{"compound": "monoclinic HfO2", "system": "Cu at an interstitial site complexed with S incorporated on the O sublattice, charge 0, spin 1/2, on the O site with 3 Hf at a mean 2.08 Å, about C1 symmetry, nucleus: O with 4 Hf at 2.10 to 2.26 Å and 1 Cu at 2.31 Å, 2.31 Å from the atom with the most spin", "method": "PBEsol on HSE06 geometries", "remark": "this charge is never the stable one", "¹⁷O A_iso [MHz]": -49.3, "axial component of the ¹⁷O hyperfine tensor, (A∥ − A_iso)/2 [MHz]": -10.7, "¹⁷O quadrupolar coupling constant C_Q [MHz]": 1.34, "local spin population from Voronoi analysis [electrons]": 0.081}
{"compound": "m-ZrO2", "system": "Se incorporated on the O sublattice, charge +3, spin 1/2, on the O site with 3 Zr at a mean 2.09 Å, about C1 symmetry, nucleus: O with 1 Se at 2.04 Å and 3 Zr at 2.15 to 2.35 Å, 2.04 Å from the atom with the most spin", "method": "PBEsol on HSE06 geometries", "remark": "this charge is never the stable one", "¹⁷O A_iso [MHz]": -16.7, "axial component of the ¹⁷O hyperfine tensor, (A∥ − A_iso)/2 [MHz]": -15.6, "¹⁷O quadrupolar coupling constant C_Q [MHz]": -4.66, "local spin population from Voronoi analysis [electrons]": 0.100}
{"compound": "alpha-Al2O3", "space_group": "R-3c", "system": "Si on Al's site next to Zn on Al's site, charge +1, spin 1/2, about C1 symmetry, nucleus: O with 3 Al at 1.86 to 1.95 Å and 1 Zn at 2.07 Å, with the most spin", "method": "r2SCAN on HSE06 geometries", "remark": "in a test radical the isotropic part was over 25% off the all-electron value", "¹⁷O A_iso [MHz]": -31.1, "axial component of the ¹⁷O hyperfine tensor, (A∥ − A_iso)/2 [MHz]": -29.3}